Y-doped wurtzite Al0.67Sc0.33N with Y on 8.33% of cation sites ((0001) film at -1% biaxial strain, one quasi-random Al28Sc16Y4N48 cell) was studied in HSE06 on r2SCAN+rVV10 geometries (remark: this method missed its lab check), where its calculated energy band gap (counting any defect levels) equals 4.4 eV. antipolar orthorhombic (Pbca) Hf0.5Zr0.5O2 with Ge on 6.25% of the cation sites and uncompensated vacancies on 3.12% of the O sites (stress-free, one quasi-random Hf15Zr15Ge2O62 cell) was studied in DFT-LDA (remark: not checked against measurements), where its calculated energy band gap (counting any defect levels) equals 2.6 eV. Within HSE06 on r2SCAN+rVV10 geometries, polar orthorhombic (Pca21) Hf0.5Zr0.5O2 with Ga on 6.25% of the cation sites and F on 3.12% of the anion sites (stress-free, one quasi-random Hf15Zr15Ga2O62F2 cell, uniform polarization reversal through the tetragonal structure) (remark: the tetragonal structure is distorted) is found to have a calculated energy band gap (at the transition state) of 5.8 eV. Within DFT (r2SCAN), wurtzite AlN with La on 25% of the cation sites, with the dopants filling whole columns along c (stress-free, Al36La12N48 cell) (remark: the same calculation in HSE06 missed its lab check) is found to have a calculated energy band gap (counting any defect levels) of 2.4 eV.